First-principles data

scandium trialuminide (Al$_{3}$Sc) in Pm$\bar{3}$m, L12 structure, under a constant hydrostatic pressure of 4 GPa, in tension along [100], other stresses relaxed, stress and strain counted from the hydrostatic state
functional: RPBE
remark: not checked against measurements; in r2SCAN an instability sets in before the peak
tensile σ$_{ideal}$ (first true-stress peak): 19.9 GPa
engineering tensile strain at peak stress: 30 %

NbAl3 in I4/mmm, D022 structure, in tension along [100], other stresses relaxed
functional: DFT (r2SCAN)
remark: this method missed its lab check; in r2SCAN an instability sets in before the peak
tensile σ$_{ideal}$ (first true-stress peak): 24.8 GPa
σ$_{ideal}$/E: 0.110

aluminum arsenide (AlAs) in F$\bar{4}$3m, under a constant hydrostatic pressure of 4 GPa, in tension along [100], other stresses relaxed, stress and strain counted from the hydrostatic state
functional: RPBE
remark: not checked against measurements; in r2SCAN an instability sets in before the peak
tensile σ$_{ideal}$ (first true-stress peak): 23.9 GPa
engineering tensile strain at peak stress: 30 %

germanium (Ge) in Fd$\bar{3}$m, ordered alloy with S substituting for 1 of 16 Ge atoms, neutral Ge15S cell of symmetry R3m, in tension along [111], other stresses relaxed
functional: DFT (PBEsol)
remark: not checked against measurements; earlier instabilities weren't tested
tensile σ$_{ideal}$ (first true-stress peak): 10.0 GPa
engineering tensile strain at peak stress: 20 %
Δσ$_{ideal}$/σ$_{ideal}$(pure host): -26.3 %